Relaxed structures from a DFT study of Co substituting for Ti at the coherent interface of C54 TiSi2(001) with O-terminated α-quartz SiO2(0001)

They can include metastable forms and reference structures, such as a clean host or a free molecule. Learned potentials proposed many of the starting structures, and made any amorphous part.

A periodic cell (CoO36Si53Ti18, net moment 0.7 μB), relaxed in r2SCAN with the first 18 atoms held:
108
Lattice="7.1153 4.1324 0 -7.1577 4.1324 0 -1.769 0.4366 24.2586" pbc="T T T"
Si -3.811 5.605 0.044
Si -1.422 1.471 0.061
Si 0.935 5.606 0.055
Si -5.928 4.084 0.247
Si -1.172 4.086 0.249
Si 3.59 4.079 0.243
Si -2.284 0.858 21.632
Si -4.676 4.954 21.62
Si 0.068 4.98 21.626
O -5.15 3.595 22.317
O -0.385 3.609 22.315
O -2.787 7.751 22.315
O -2.396 1.996 22.814
O -4.781 6.104 22.794
O -0.05 6.122 22.802
Ti -5.499 3.092 24.097
Ti -0.74 3.095 24.093
Ti -3.137 7.232 24.092
Ti -0.171 0.679 2.197
Si -2.567 2.075 2.243
Si 2.198 2.069 2.237
Ti -2.573 4.81 2.187
Ti 2.187 4.808 2.187
Si -0.205 6.203 2.249
Si -4.943 3.388 2.275
Si -0.188 3.385 2.279
Si 4.573 3.381 2.269
Si -0.131 2.062 4.393
Si -2.582 3.418 4.353
Si 2.161 3.414 4.355
Ti -4.952 4.815 4.386
Ti -0.178 4.802 4.397
Ti 4.58 4.802 4.374
Si -2.533 6.181 4.372
Si 2.225 6.184 4.369
Si -0.239 7.552 4.367
Ti -1.384 2.72 6.516
Ti 3.405 2.757 6.491
Si -3.724 4.141 6.467
Si 1.054 4.096 6.54
Si 5.817 4.157 6.512
Si 3.339 5.448 6.473
Si -1.397 5.493 6.505
Ti 1 6.875 6.49
Si 0.987 1.375 6.553
Ti -3.673 2.712 8.543
Si -6.096 4.119 8.628
Si -1.332 4.135 8.618
Si -3.78 5.495 8.552
Si 0.969 5.484 8.601
Ti -1.365 6.881 8.63
Si -1.339 1.355 8.724
Si 3.441 4.135 8.662
Ti 1.017 2.753 8.807
Co -2.754 4.612 10.294
Si -4.837 3.338 10.598
Si -0.018 6.234 10.681
Si 4.63 3.609 10.798
Si -0.355 3.858 10.828
Ti 2.188 4.835 10.802
Si -4.747 5.952 10.771
Si -2.622 1.957 10.87
Ti -7.19 4.698 10.899
Si 3.331 2.973 12.616
Si -1.641 3.174 12.585
Ti -4.848 4.289 12.778
O -6.822 4.706 12.908
O 2.425 4.366 12.991
O -2.677 4.286 13.365
O -5.1 2.733 13.832
O -0.795 2.658 13.927
O -2.991 6.783 13.997
Si -0.008 1.303 14.324
Si 2.429 5.412 14.308
Si -2.423 5.384 14.571
O 3.917 5.443 14.915
O -0.896 5.52 14.984
O -5.665 5.606 14.97
O -0.843 0.5 15.455
O 1.501 4.769 15.471
O -3.308 4.856 15.798
Si 4.821 4.907 16.136
Si 0.067 4.967 16.17
Si -4.833 5.064 16.276
O -0.463 3.566 16.749
O 4.248 3.548 16.78
O -5.375 3.657 16.794
O -2.259 1.851 17.338
O 0.051 5.984 17.419
O -4.879 6.127 17.474
Si -1.375 3.038 17.981
Si 3.33 3.088 18.037
Si 0.908 7.194 18.045
O -2.338 4.176 18.594
O 2.434 4.281 18.623
O -7.189 4.172 18.665
O -0.42 2.538 19.179
O -5.195 2.595 19.208
O -2.867 6.644 19.191
Si -7.061 5.293 19.833
Si -2.298 5.263 19.801
Si 2.468 5.348 19.837
O -5.544 5.445 20.34
O -0.794 5.46 20.338
O -3.136 1.376 20.357
O -3.17 4.798 21.07
O -7.923 4.868 21.118
O 1.586 4.867 21.092

A periodic cell (CoO36Si53Ti18, net moment 1.1 μB), relaxed in r2SCAN with the first 18 atoms held:
108
Lattice="7.1153 4.1324 0 -7.1577 4.1324 0 -1.769 0.4366 24.2586" pbc="T T T"
Si -3.811 5.605 0.044
Si -1.422 1.471 0.061
Si 0.935 5.606 0.055
Si -5.928 4.084 0.247
Si -1.172 4.086 0.249
Si 3.59 4.079 0.243
Si -2.284 0.858 21.632
Si -4.676 4.954 21.62
Si 0.068 4.98 21.626
O -5.15 3.595 22.317
O -0.385 3.609 22.315
O -2.787 7.751 22.315
O -2.396 1.996 22.814
O -4.781 6.104 22.794
O -0.05 6.122 22.802
Ti -5.499 3.092 24.097
Ti -0.74 3.095 24.093
Ti -3.137 7.232 24.092
Ti -0.153 0.7 2.189
Si -2.544 2.096 2.243
Si 2.215 2.091 2.24
Ti -2.554 4.83 2.194
Ti 2.206 4.826 2.19
Si -0.19 6.224 2.242
Si -4.925 3.404 2.271
Si -0.165 3.406 2.272
Si 4.59 3.402 2.273
Si -0.19 7.58 4.349
Si -0.093 2.082 4.372
Si -2.552 3.442 4.367
Si 2.212 3.436 4.366
Ti -4.897 4.829 4.382
Ti -0.134 4.828 4.384
Ti 4.617 4.829 4.378
Si -2.492 6.206 4.38
Si 2.279 6.207 4.366
Si 1.039 1.411 6.499
Ti -1.305 2.775 6.503
Ti 3.451 2.782 6.516
Si -3.651 4.2 6.514
Si 1.109 4.17 6.521
Si 5.863 4.167 6.488
Si -1.356 5.501 6.498
Si 3.396 5.503 6.508
Ti 1.049 6.897 6.459
Si -5.962 4.167 8.532
Si -1.285 1.4 8.637
Ti -3.575 2.77 8.622
Si 1.09 5.575 8.629
Ti -1.329 6.894 8.6
Ti 1.117 2.789 8.688
Si -1.248 4.164 8.655
Si 3.512 4.172 8.677
Si -3.755 5.56 8.705
Co -7.208 4.665 10.307
Si -4.784 3.466 10.584
Si 4.825 3.616 10.747
Si -2.377 1.928 10.822
Si 0.006 3.869 10.771
Ti -2.443 4.952 10.765
Ti 2.31 4.971 10.822
Si -0.036 6.347 10.787
Si 1.862 1.786 11.013
Si 3.297 2.97 12.431
Si -1.266 3.08 12.522
Ti -6.176 3.612 12.613
O -2.259 4.398 12.949
O 2.51 4.386 12.959
O -7.644 4.291 13.469
O -3.184 6.629 13.844
O 1.894 6.743 13.821
O -0.69 2.667 13.993
Si -2.435 5.289 14.336
Si 2.395 5.316 14.333
Si -0.168 1.252 14.599
O -5.742 5.48 14.946
O 3.852 5.436 15.006
O -0.993 5.56 14.98
O 1.394 4.661 15.428
O -3.354 4.593 15.463
O -0.889 0.791 15.952
Si -4.793 4.904 16.14
Si -0.04 4.93 16.137
Si 4.667 4.997 16.331
O -5.355 3.53 16.739
O -0.629 3.552 16.728
O 4.175 3.563 16.832
O -4.741 5.939 17.38
O 0.02 5.935 17.396
O -2.561 1.948 17.517
Si -1.479 3.045 18.018
Si -3.876 7.124 18.049
Si 0.914 7.128 18.009
O -2.357 4.23 18.644
O -7.149 4.118 18.667
O 2.324 4.132 18.658
O -0.452 2.487 19.13
O 1.922 6.634 19.165
O -2.894 6.664 19.238
Si -7.059 5.262 19.809
Si -2.3 5.301 19.846
Si 2.45 5.263 19.819
O -5.542 5.436 20.331
O 3.96 5.446 20.344
O -0.786 5.487 20.35
O -3.154 4.815 21.118
O 1.585 4.847 21.11
O -7.925 4.871 21.107

A periodic cell (CoO36Si53Ti18), relaxed in r2SCAN with the first 18 atoms held:
108
Lattice="7.1153 4.1324 0 -7.1577 4.1324 0 -1.769 0.4366 24.2586" pbc="T T T"
Si -3.811 5.605 0.044
Si -1.422 1.471 0.061
Si 0.935 5.606 0.055
Si -5.928 4.084 0.247
Si -1.172 4.086 0.249
Si 3.59 4.079 0.243
Si -2.284 0.858 21.632
Si -4.676 4.954 21.62
Si 0.068 4.98 21.626
O -5.15 3.595 22.317
O -0.385 3.609 22.315
O -2.787 7.751 22.315
O -2.396 1.996 22.814
O -4.781 6.104 22.794
O -0.05 6.122 22.802
Ti -5.499 3.092 24.097
Ti -0.74 3.095 24.093
Ti -3.137 7.232 24.092
Ti -0.172 0.671 2.198
Si 2.196 2.061 2.242
Ti -2.572 4.802 2.197
Ti 2.186 4.801 2.186
Si -0.204 6.197 2.25
Si -2.564 2.066 2.251
Si -4.944 3.378 2.273
Si -0.189 3.376 2.28
Si 4.568 3.372 2.276
Si -0.126 2.049 4.396
Si -2.577 3.406 4.374
Si 2.18 3.403 4.354
Ti -4.935 4.798 4.387
Ti -0.178 4.796 4.396
Ti 4.588 4.793 4.388
Si -2.516 6.173 4.394
Si 2.233 6.173 4.367
Si -0.237 7.541 4.366
Si 0.995 1.316 6.529
Ti -1.356 2.714 6.538
Ti 3.395 2.722 6.502
Si -3.701 4.14 6.498
Si 1.065 4.095 6.498
Si 5.818 4.121 6.534
Si -1.392 5.455 6.545
Si 3.35 5.473 6.492
Ti 1.012 6.866 6.481
Ti -3.637 2.733 8.603
Si 3.469 4.137 8.601
Si -3.751 5.49 8.637
Si 0.97 5.465 8.556
Si -1.355 1.316 8.729
Ti 1.022 2.705 8.67
Si -6.08 4.075 8.653
Si -1.281 4.097 8.717
Ti -1.377 6.854 8.683
Co 2.227 4.87 10.321
Si -4.934 3.153 10.705
Si 0.005 6.081 10.714
Si 4.504 3.522 10.759
Si 0.047 3.652 10.849
Ti -2.65 4.713 10.758
Si -4.993 5.965 10.784
Si -2.699 1.85 10.867
Ti -7.229 4.657 10.908
Si -1.469 3.038 12.485
Si 3.123 3.108 12.589
Ti -5.001 4.405 12.767
O -6.983 4.627 12.943
O -2.499 4.367 13.037
O 2.339 4.391 13.216
O -5.023 2.837 13.836
O -3.092 6.723 13.865
O -0.826 2.637 13.955
Si -0.061 1.263 14.356
Si -2.417 5.362 14.385
Si 2.426 5.515 14.391
O -0.93 5.545 14.925
O -5.683 5.554 14.912
O 3.923 5.526 14.995
O -0.854 0.504 15.528
O -3.322 4.726 15.56
O 1.483 4.966 15.594
Si 4.808 4.935 16.193
Si -4.793 4.99 16.181
Si -0.004 5.052 16.173
O -0.495 3.626 16.74
O -5.361 3.617 16.765
O 4.237 3.557 16.781
O -2.238 1.851 17.415
O -4.792 6.053 17.385
O -0.088 6.075 17.418
Si -1.363 3.071 17.995
Si 3.325 3.056 18.019
Si 0.887 7.209 18.024
O -7.154 4.23 18.648
O -2.348 4.192 18.6
O 2.397 4.219 18.623
O -0.383 2.593 19.185
O -2.878 6.648 19.196
O 1.892 6.68 19.168
Si -7.049 5.332 19.83
Si -2.302 5.275 19.809
Si 2.454 5.314 19.817
O -5.533 5.461 20.343
O -0.798 5.47 20.345
O -3.154 1.354 20.353
O -3.167 4.799 21.079
O -7.926 4.891 21.103
O 1.581 4.858 21.088

A periodic cell (CoO36Si53Ti18, net moment 1 μB), relaxed in r2SCAN with the first 18 atoms held:
108
Lattice="7.1153 4.1324 0 -7.1577 4.1324 0 -1.769 0.4366 24.2586" pbc="T T T"
Si -3.811 5.605 0.044
Si -1.422 1.471 0.061
Si 0.935 5.606 0.055
Si -5.928 4.084 0.247
Si -1.172 4.086 0.249
Si 3.59 4.079 0.243
Si -2.284 0.858 21.632
Si -4.676 4.954 21.62
Si 0.068 4.98 21.626
O -5.15 3.595 22.317
O -0.385 3.609 22.315
O -2.787 7.751 22.315
O -2.396 1.996 22.814
O -4.781 6.104 22.794
O -0.05 6.122 22.802
Ti -5.499 3.092 24.097
Ti -0.74 3.095 24.093
Ti -3.137 7.232 24.092
Ti -0.155 0.72 2.201
Si 2.208 2.111 2.247
Ti 2.204 4.849 2.198
Ti -2.556 4.851 2.204
Si -0.194 6.246 2.248
Si -2.55 2.118 2.252
Si -4.93 3.426 2.282
Si -0.172 3.426 2.283
Si 4.584 3.422 2.282
Si -0.128 2.114 4.391
Si -2.582 3.468 4.384
Si 2.175 3.464 4.375
Ti -4.935 4.857 4.394
Ti -0.176 4.861 4.394
Ti 4.58 4.858 4.391
Si -2.526 6.24 4.397
Si 2.236 6.24 4.384
Si -0.233 7.601 4.37
Si 1.003 1.425 6.523
Ti -1.339 2.815 6.537
Ti 3.408 2.828 6.534
Si -3.696 4.231 6.521
Si 1.068 4.223 6.513
Si 5.824 4.229 6.515
Si -1.392 5.553 6.524
Si 3.368 5.564 6.521
Ti 1.013 6.954 6.504
Si -6.096 4.209 8.634
Si 1.026 5.607 8.64
Si -1.325 1.454 8.696
Ti -3.681 2.836 8.655
Ti 1.054 2.834 8.658
Si -1.312 4.214 8.667
Si 3.413 4.237 8.67
Si -3.758 5.605 8.685
Ti -1.37 6.968 8.65
Si -4.901 3.619 10.671
Si -0.086 3.625 10.741
Si 4.632 3.646 10.728
Si -0.108 6.21 10.712
Si -2.546 2.025 10.83
Si 2.181 2.018 10.825
Ti -2.508 4.923 10.806
Ti -0.094 0.687 10.931
Ti 2.189 5 10.898
Co 1.014 7.148 12.404
Si -1.401 3.069 12.514
Si 3.33 3.061 12.504
O -7.261 4.495 12.908
O -2.277 4.448 12.973
O 2.474 4.42 13.01
O -0.775 2.596 13.947
O -3.133 6.687 13.89
O 1.871 6.796 13.958
Si -0.067 1.17 14.322
Si -2.425 5.318 14.377
Si 2.383 5.37 14.394
O -5.728 5.51 14.887
O 3.868 5.433 14.999
O -0.961 5.538 14.984
O -0.881 0.463 15.524
O -3.349 4.623 15.489
O 1.432 4.641 15.486
Si -4.822 4.916 16.102
Si -0.011 4.922 16.152
Si 4.787 4.862 16.191
O -5.371 3.548 16.727
O -0.582 3.532 16.72
O 4.231 3.475 16.767
O -4.787 5.962 17.337
O -2.302 1.768 17.424
O 0.016 5.931 17.41
Si -1.409 2.983 17.995
Si -3.851 7.1 17.992
Si 0.918 7.129 17.999
O -2.364 4.106 18.639
O 2.393 4.134 18.627
O -7.146 4.118 18.66
O -0.391 2.499 19.148
O 1.94 6.627 19.141
O -2.887 6.577 19.171
Si -2.304 5.224 19.811
Si -7.048 5.254 19.812
Si 2.462 5.254 19.799
O -5.534 5.423 20.332
O -0.801 5.446 20.341
O 3.966 5.448 20.344
O -3.16 4.793 21.105
O 1.58 4.847 21.086
O -7.924 4.867 21.108

A periodic cell (CoO36Si53Ti18, net moment 0.5 μB), relaxed in r2SCAN with the first 18 atoms held:
108
Lattice="7.1153 4.1324 0 -7.1577 4.1324 0 -1.769 0.4366 24.2586" pbc="T T T"
Si -3.811 5.605 0.044
Si -1.422 1.471 0.061
Si 0.935 5.606 0.055
Si -5.928 4.084 0.247
Si -1.172 4.086 0.249
Si 3.59 4.079 0.243
Si -2.284 0.858 21.632
Si -4.676 4.954 21.62
Si 0.068 4.98 21.626
O -5.15 3.595 22.317
O -0.385 3.609 22.315
O -2.787 7.751 22.315
O -2.396 1.996 22.814
O -4.781 6.104 22.794
O -0.05 6.122 22.802
Ti -5.499 3.092 24.097
Ti -0.74 3.095 24.093
Ti -3.137 7.232 24.092
Ti -0.18 0.663 2.2
Si 2.192 2.055 2.245
Ti -2.584 4.796 2.198
Ti 2.176 4.797 2.192
Si -2.575 2.056 2.253
Si -4.96 3.372 2.282
Si -0.2 3.376 2.282
Si 4.561 3.371 2.28
Si -0.21 6.186 2.261
Si -0.138 2.052 4.394
Si -2.608 3.397 4.367
Si 2.132 3.397 4.374
Ti -4.954 4.803 4.401
Ti -0.203 4.778 4.419
Ti 4.557 4.788 4.402
Si -2.546 6.169 4.386
Si 2.205 6.172 4.386
Si -0.249 7.532 4.373
Si 0.944 1.325 6.543
Ti -1.397 2.694 6.522
Ti 3.376 2.734 6.511
Si -3.746 4.13 6.51
Si 5.811 4.127 6.525
Si 3.292 5.443 6.507
Si -1.413 5.455 6.532
Ti 0.978 6.858 6.525
Si 1.033 4.074 6.59
Co 0.953 2.606 8.53
Ti -3.679 2.718 8.634
Si -6.183 4.106 8.645
Si 3.436 4.156 8.643
Si -3.8 5.483 8.62
Si 1.045 5.527 8.625
Si -1.389 1.281 8.669
Si -1.355 4.087 8.651
Ti -1.409 6.832 8.686
Si -5.006 3.357 10.624
Si 2.043 2.061 10.673
Si -0.08 3.404 10.673
Ti -2.632 4.767 10.735
Si -0.08 5.968 10.695
Si -2.557 1.842 10.835
Si 4.457 3.405 10.755
Ti -7.273 4.712 10.929
Ti 2.162 4.75 10.869
Si -1.551 3.084 12.483
Si 3.177 2.878 12.662
Ti -4.979 4.484 12.73
O -6.972 4.643 12.93
O 2.439 4.418 12.992
O -2.521 4.427 13.078
O -4.977 2.836 13.735
O -0.775 2.694 13.889
O -2.894 6.901 13.938
Si -0.052 1.305 14.331
Si 2.465 5.51 14.27
Si -2.377 5.446 14.409
O -0.878 5.537 14.925
O 3.938 5.511 14.917
O -5.687 5.586 14.918
O 1.52 4.88 15.433
O -0.848 0.551 15.503
O -3.307 4.819 15.568
Si 0.075 5.012 16.126
Si -4.785 5.037 16.18
Si 4.804 4.955 16.151
O -0.433 3.603 16.72
O -5.316 3.643 16.751
O 4.246 3.589 16.779
O -2.261 1.9 17.349
O 0.04 6.032 17.375
O -4.8 6.091 17.39
Si -1.345 3.077 17.961
Si 3.336 3.083 18.017
Si 0.937 7.212 18.003
O -7.143 4.204 18.627
O -2.31 4.217 18.567
O 2.406 4.245 18.618
O -5.186 2.577 19.171
O -0.397 2.563 19.159
O -2.868 6.66 19.187
Si -7.052 5.309 19.814
Si -2.295 5.28 19.795
Si 2.461 5.332 19.82
O -5.542 5.455 20.343
O -0.797 5.472 20.345
O -3.147 1.361 20.355
O -3.174 4.797 21.055
O -7.931 4.874 21.087
O 1.581 4.869 21.082

A periodic cell (CoO36Si53Ti18, net moment 1.3 μB), relaxed in r2SCAN with the first 18 atoms held:
108
Lattice="7.1153 4.1324 0 -7.1577 4.1324 0 -1.769 0.4366 24.2586" pbc="T T T"
Si -3.811 5.605 0.044
Si -1.422 1.471 0.061
Si 0.935 5.606 0.055
Si -5.928 4.084 0.247
Si -1.172 4.086 0.249
Si 3.59 4.079 0.243
Si -2.284 0.858 21.632
Si -4.676 4.954 21.62
Si 0.068 4.98 21.626
O -5.15 3.595 22.317
O -0.385 3.609 22.315
O -2.787 7.751 22.315
O -2.396 1.996 22.814
O -4.781 6.104 22.794
O -0.05 6.122 22.802
Ti -5.499 3.092 24.097
Ti -0.74 3.095 24.093
Ti -3.137 7.232 24.092
Ti -0.177 0.678 2.2
Ti -2.579 4.811 2.203
Ti 2.181 4.807 2.196
Si -2.562 2.07 2.254
Si 2.195 2.066 2.255
Si -4.955 3.388 2.281
Si -0.191 3.391 2.284
Si 4.558 3.383 2.288
Si -0.212 6.203 2.253
Si -0.155 2.062 4.382
Si -2.621 3.414 4.389
Si 2.164 3.413 4.37
Ti -4.956 4.794 4.411
Ti -0.2 4.814 4.408
Ti 4.561 4.819 4.411
Si -2.552 6.188 4.407
Si 2.228 6.195 4.387
Si -0.261 7.553 4.364
Si 0.982 1.353 6.506
Ti -1.371 2.745 6.527
Si 1.058 4.146 6.504
Si 5.769 4.15 6.532
Si -1.45 5.462 6.532
Ti 0.968 6.867 6.491
Ti 3.366 2.743 6.551
Si -3.714 4.128 6.586
Si 3.305 5.497 6.563
Co -3.633 2.707 8.533
Ti 0.941 2.741 8.646
Si -6.22 4.151 8.588
Si 0.922 5.457 8.596
Si -1.417 1.371 8.701
Si -1.412 4.131 8.671
Si 3.361 4.139 8.665
Si -3.793 5.554 8.69
Ti -1.411 6.888 8.673
Si -4.85 3.325 10.47
Si -0.022 6.155 10.694
Ti -0.082 0.607 10.846
Si -2.709 1.973 10.803
Si 2.108 2.008 10.767
Si -0.185 3.636 10.758
Si 4.568 3.564 10.755
Ti -2.608 4.893 10.795
Ti 2.171 4.803 10.89
Si -1.511 3.032 12.494
Si 3.25 2.941 12.558
Ti -4.94 4.419 12.684
O -6.94 4.619 12.889
O 2.453 4.407 13.002
O -2.501 4.372 13.057
O -4.97 2.801 13.733
O -0.788 2.631 13.931
O -3.002 6.791 13.928
Si -0.028 1.243 14.305
Si 2.477 5.486 14.283
Si -2.386 5.376 14.401
O -5.651 5.53 14.872
O -0.888 5.522 14.906
O 3.953 5.468 14.921
O 1.516 4.871 15.44
O -0.823 0.485 15.483
O -3.29 4.738 15.572
Si 4.837 4.916 16.143
Si 0.066 5.005 16.117
Si -4.773 4.998 16.16
O -5.325 3.62 16.747
O -0.436 3.598 16.716
O 4.269 3.556 16.773
O -2.227 1.864 17.339
O 0.017 6.028 17.364
O -4.791 6.072 17.354
Si -1.338 3.058 17.956
Si 3.341 3.057 18.001
Si 0.927 7.195 18
O -7.143 4.19 18.632
O -2.314 4.183 18.572
O 2.415 4.221 18.608
O -5.192 2.55 19.158
O -0.382 2.554 19.152
O -2.873 6.629 19.176
Si -7.049 5.301 19.813
Si -2.296 5.257 19.793
Si 2.462 5.309 19.811
O -5.538 5.448 20.338
O -0.799 5.462 20.341
O -3.149 1.35 20.35
O -3.173 4.788 21.059
O -7.93 4.877 21.089
O 1.579 4.857 21.076

A slab (CoO36Si53Ti18, net moment 1.3 μB), relaxed in r2SCAN with the first 18 atoms held:
108
Lattice="7.1153 4.1324 0 -7.1577 4.1324 0 0 0 37.04" pbc="T T F"
Si -4.676 4.954 15.169
Si 0.068 4.98 15.175
Si 4.831 4.99 15.181
O -5.15 3.595 15.866
O -0.385 3.609 15.864
O 4.371 3.619 15.863
O 2.377 1.972 16.343
O -2.396 1.996 16.363
O -0.05 6.122 16.351
Ti -0.74 3.095 17.642
Ti 4.021 3.1 17.641
Ti 1.616 7.224 17.646
Si -3.191 1.908 17.869
Si 1.578 1.91 17.852
Si -0.834 6.043 17.862
Si -0.539 0.388 18.054
Si -2.941 4.523 18.057
Si 1.821 4.516 18.051
O -0.46 1.626 6.487
O -2.863 5.77 6.493
O 1.91 5.768 6.488
O -0.681 2.888 7.469
O 4.079 2.897 7.479
O 1.687 7.028 7.473
Si -0.055 1.504 8.046
Si 2.309 5.641 8.049
Si -2.457 5.642 8.052
O 1.453 1.464 8.558
O -0.947 5.594 8.558
O 3.814 5.598 8.566
O -0.905 0.633 9.108
O -3.308 4.774 9.114
O 1.453 4.772 9.106
Si -4.786 4.985 9.726
Si -0.023 4.98 9.722
Si 4.736 4.978 9.728
O -5.323 3.573 10.293
O -0.554 3.565 10.286
O 4.199 3.567 10.295
O -2.348 1.847 11
O 2.394 1.858 10.996
O 0.001 5.982 10.995
Si -1.418 3.039 11.552
Si 3.328 3.042 11.558
Si 0.926 7.174 11.556
O 0.026 0.054 12.187
O -2.357 4.19 12.174
O 2.397 4.195 12.188
O -0.422 2.547 12.728
O 4.316 2.539 12.735
O 1.922 6.681 12.731
Si 0.103 1.163 13.362
Si -2.299 5.29 13.356
Si 2.457 5.302 13.365
O 1.61 1.321 13.903
O -0.797 5.473 13.904
O 3.959 5.485 13.915
O -3.164 4.827 14.64
O 1.584 4.858 14.649
O -0.77 0.734 14.651
Ti -4.345 5.243 20.002
Ti 0.413 5.241 20.004
Ti 5.174 5.244 20.009
Si -4.339 2.508 20.061
Si 0.427 2.505 20.056
Si -1.964 3.815 20.088
Si 2.797 3.817 20.085
Si -1.979 6.64 20.064
Si 0.395 7.952 20.089
Ti 0.43 1.113 22.209
Si -1.908 2.487 22.203
Si 2.844 2.485 22.19
Si 0.38 3.849 22.179
Si -4.372 3.853 22.172
Si 5.147 3.851 22.182
Ti -1.961 5.234 22.21
Ti 2.793 5.239 22.201
Si 0.441 6.617 22.199
Ti -3.154 3.174 24.314
Ti 1.615 3.165 24.314
Si -5.503 4.563 24.316
Si 4.026 4.587 24.321
Si -3.189 5.91 24.319
Si 1.556 5.887 24.325
Ti -0.791 7.301 24.324
Si -0.797 1.789 24.361
Si -0.735 4.554 24.357
Ti 4.005 3.19 26.433
Ti 1.582 7.285 26.435
Si -0.698 0.41 26.485
Si -3.152 1.82 26.467
Si 1.648 1.784 26.454
Ti -0.763 3.172 26.543
Si 1.627 4.52 26.467
Si -3.174 4.556 26.453
Si -0.832 5.931 26.488
Si -1.991 4.376 28.55
Ti -1.983 1.161 28.63
Si 0.467 1.968 28.55
Si 2.811 3.924 28.557
Ti 0.458 5.183 28.628
Si 2.781 6.55 28.556
Si -1.914 6.783 28.627
Si 0.338 7.827 28.627
Ti -4.342 5.235 28.709
Co -0.764 3.172 29.879
Si 1.535 3.102 30.336
Si -3.061 3.242 30.335

A slab (CoO36Si53Ti18, net moment 1.1 μB), relaxed in r2SCAN with the first 18 atoms held:
108
Lattice="7.1153 4.1324 0 -7.1577 4.1324 0 0 0 37.04" pbc="T T F"
Si -4.676 4.954 15.169
Si 0.068 4.98 15.175
Si 4.831 4.99 15.181
O -5.15 3.595 15.866
O -0.385 3.609 15.864
O 4.371 3.619 15.863
O 2.377 1.972 16.343
O -2.396 1.996 16.363
O -0.05 6.122 16.351
Ti -0.74 3.095 17.642
Ti 4.021 3.1 17.641
Ti 1.616 7.224 17.646
Si -3.191 1.908 17.869
Si 1.578 1.91 17.852
Si -0.834 6.043 17.862
Si -0.539 0.388 18.054
Si -2.941 4.523 18.057
Si 1.821 4.516 18.051
O -0.459 1.626 6.485
O -2.864 5.768 6.49
O 1.909 5.769 6.486
O -0.681 2.888 7.468
O 4.08 2.897 7.476
O 1.687 7.029 7.471
Si -0.055 1.504 8.044
Si -2.456 5.641 8.049
Si 2.308 5.642 8.047
O 1.453 1.465 8.556
O -0.947 5.593 8.555
O 3.814 5.598 8.563
O -0.905 0.633 9.106
O -3.308 4.774 9.112
O 1.453 4.773 9.104
Si -4.786 4.985 9.724
Si -0.023 4.981 9.72
Si 4.736 4.978 9.725
O -5.322 3.573 10.291
O -0.553 3.565 10.284
O 4.199 3.567 10.294
O -2.348 1.848 10.997
O 2.395 1.858 10.995
O 0.001 5.983 10.992
Si -1.417 3.039 11.55
Si 3.329 3.042 11.557
Si 0.926 7.174 11.554
O 0.027 0.053 12.186
O -2.356 4.189 12.172
O 2.397 4.194 12.187
O -0.422 2.546 12.726
O 4.317 2.539 12.733
O 1.922 6.679 12.728
Si 0.103 1.162 13.361
Si -2.299 5.29 13.355
Si 2.457 5.301 13.364
O 1.61 1.321 13.904
O -0.797 5.473 13.904
O 3.959 5.484 13.915
O -3.164 4.827 14.638
O 1.583 4.858 14.648
O -0.771 0.734 14.65
Ti -4.344 5.244 20.007
Ti 0.414 5.243 20.003
Ti 5.174 5.243 20.009
Si -4.337 2.508 20.064
Si 0.425 2.506 20.055
Si -1.962 3.815 20.087
Si 2.795 3.818 20.089
Si -1.979 6.642 20.061
Si 0.396 7.949 20.086
Ti 0.436 1.108 22.202
Si -1.912 2.487 22.2
Si 2.846 2.488 22.201
Si -4.375 3.849 22.182
Si 0.39 3.849 22.173
Si 5.144 3.851 22.183
Ti -1.97 5.239 22.203
Ti 2.794 5.24 22.208
Si 0.443 6.619 22.201
Si -0.796 1.759 24.326
Ti -3.15 3.172 24.328
Ti 1.607 3.162 24.326
Si -5.494 4.581 24.334
Si -0.737 4.565 24.307
Si 4.022 4.567 24.335
Si -3.196 5.902 24.338
Si 1.56 5.905 24.334
Ti -0.788 7.308 24.331
Ti -0.796 3.173 26.437
Si -0.806 5.901 26.437
Si 1.612 1.783 26.499
Ti 4.002 3.165 26.47
Si 1.645 4.531 26.47
Si 6.39 4.544 26.501
Si -3.156 4.557 26.504
Si 3.947 5.929 26.487
Ti 1.585 7.309 26.464
Si 0.36 2.578 28.511
Si -1.95 3.986 28.587
Si 2.84 3.962 28.599
Ti 0.43 5.19 28.614
Si -1.837 6.548 28.554
Si 2.733 6.502 28.581
Si 0.308 7.858 28.646
Ti -1.929 1.192 28.655
Ti -4.4 5.197 28.727
Co 0.575 1.172 30.179
Si -3.138 3.139 30.366
Si 1.569 3.258 30.414
